Simulation summary

At the PW91 level, rock-salt ScN(001) [Fm-3m, no. 225] (8.9 Å film) shows an electron affinity of 3.49 eV.
According to PBE, rock-salt KF(001) (10.8 Å film) has a surface energy of 0.18 J/m^2.
According to PBE, Sn3SiGe2O12 [P2] (remark: doubtful: the cell and its end members may not have kept one structure) has an energy relative to the composition-weighted average of SnSiO4 and SnGeO4 in their P2 forms of 3.330 meV atom⁻¹.
According to r2SCAN, Li5Sn2(0001) [R-3m, no. 166] (19.8 Å film) has a near-Fermi-level density of states (DOS, window half-width ≈ 0.2 eV) of 0.336 states/eV per atom.
At the revPBE level, a two-dimensional structure of 1T-CrTe2 (1 layer) shows a magnetic moment of 0.80 μB per atom.
According to LDA, InGaS2 [R3m, no. 160] has a calculated Eg (direct) of 0.904 eV.
According to EAM (force field), the (001) surface of TiAl4 [Immm] (7.0 Å film) has a surface energy of 0.90 J/m^2.
According to r2SCAN+SOC, WMoSi4 [Imma, no. 74] has a near-Fermi-level density of states (DOS, window half-width ≈ 0.4 eV) of 0.094 states/eV per atom.